{"formula": "amorphous mixed oxide of indium, gallium and zinc in the atomic proportions 2:1:3", "case": "In atom (bonded to 6 O; 2.82 Å from the defect) at two interstitial H from a split H2 (charge 0; as one H on metal and a hydroxyl; the metals nearest to either H are Zn at 1.7 Å, Zn at 1.8 Å, Zn at 2.2 Å, In at 2.6 Å and In at 2.8 Å)", "xc": "r2SCAN", "remark": "such values missed their lab check, which had only other elements; a learned potential made the glass", "quadrupole coupling C_Q of ¹¹⁵In [MHz]": -371, "field-gradient asymmetry η": 0.29}
{"formula": "O transfer to the surface (WO₂Cl₂* → WOCl₂* + O*) on the Si-terminated (112) slab of tetragonal WSi₂ with a preadsorbed H layer of 7.2 atoms nm⁻²", "case": "1.24 nm² cell", "xc": "rev-vdW-DF2", "W-O distance in the transition state (breaking bond) [Å]": 2.97, "magnitude of the transition state's imaginary frequency (rigid slab) [cm-1]": 11, "net Bader charge on the adsorbate in the transition state [e]": -2.25, "zero-point correction to the forward barrier [eV]": -0.01}